| Formula | Symmetry | System | Theory | Longest distance from Sc to its first shell of neighbours [Å] | Change in volume [%] |
|---|---|---|---|---|---|
| Sc2Se2Te | Immm | at 1 GPa | r2SCAN | 2.895 | -2.135 |